Calculated properties

With r2SCAN+SOC, we obtain for Pd-site Hf (HfPd) in B2 PdAl (1/16 substitution) (remark: doubtful) a ΔE_sub of 2.36 eV. Calculations on B-site C (CB) (site 3 of 4) in FeCo2NiB4 [Pm, #6] (1/16 substitution) with OFR2 (remark: doubtful: it includes the strain energy of another functional's geometry) yield a ΔE_sub of 2.12 eV. Calculations on Al-site Si (SiAl) (13-fold site) in Rh2CuAl8 [C2/m, #12] (1/24 substitution) with r2SCAN+SOC yield a ΔE_sub of 0.37 eV. With r2SCAN+D3(BJ)-ATM, we obtain for Al-site Si (SiAl) in Nb4AlC2P [P-6m2, #187] (1/4 substitution) a ΔE_sub of 0.06 eV. Calculations on Al-site Si (SiAl) (12-fold site) in Pd5Al6 [C2/m, #12] (1/30 substitution) with GAM (remark: doubtful: it includes the strain energy of another functional's geometry) yield a ΔE_sub of 0.10 eV. Calculations on O-site H (HO) (site 3 of 4) in SrBi2O4 [C2/m, #12] (1/16 substitution) with r2SCAN+D3(BJ) yield a ΔE_sub of 4.42 eV. With TM, we obtain for Ti-site Nb (NbTi) in L12 TiPd3 (1/8 substitution) (remark: doubtful: it includes the strain energy of another functional's geometry) a ΔE_sub of 1.34 eV. Calculations on Al substituting for Zn in BeZn3S4 [P-43m] (1 in 12) with LDA (remark: doubtful: it includes the strain energy of another functional's geometry) yield a ΔE_sub of 1.31 eV.